Calculations on tetragonal CaSc2Pt3 in P4/mmm, #123 with optB88-vdW (remark: doubtful: it includes the strain energy of another functional's geometry) yield an enthalpy of formation of -1.24 eV per atom.
With HISS, we obtain for rhombohedral CdZnSn2O6 in R3, #146 a mean atomic volume of 11.9 Å³ per atom.
Calculations on HgZn4Se4Te in Imm2 with PBEsol+D3(BJ) (remark: doubtful) yield a mh* (harmonic average over directions) of 0.505 m_e.
Calculations on SO3 in P21/c (+0.75% biaxial strain in the (001) plane) with r2SCAN+D3(BJ) yield a minimum optical phonon frequency ω_min at the Γ point (imaginary modes negative) of 46.76 cm-1.
Calculations on orthorhombic bismuth metasilicate in Cmc21, #36 (-1.5% biaxial strain in the (100) plane) with r2SCAN meta-GGA yield a mean atomic volume of 13.7 Å³ per atom.
With PET-MAD-S 1.6 (machine-learned potential), we obtain for rhombohedral YHfP2 in R-3m, #166 (remark: without LO-TO splitting) a highest-frequency Γ mode without LO–TO splitting of 338 cm-1.
With r2SCAN+SOC, we obtain for hexagonal ZrNbGaC in P-6m2, #187 a mean atomic volume of 15.6 Å³ per atom.
With r2SCAN-L, we obtain for trigonal MgHg5S3Se3 in P3m1, #156 an enthalpy of formation of -0.37 eV per atom.